1. saddle-point configuration for an inward B hop at the Si-terminated NbSi₂(101̄2) surface, B areal density 1.0 nm⁻², path endpoints: lowest-energy subsurface sites ≤ 2.15 Å and 2.15–4.3 Å deep: rev-vdW-DF2 (remark: the saddle leads to a state with a displaced host atom) wavenumber ν̃ of the lower of two localised B modes across the path in a static lattice 366 1/cm, upper transverse-mode frequency of boron in the rigid-lattice approximation 560 1/cm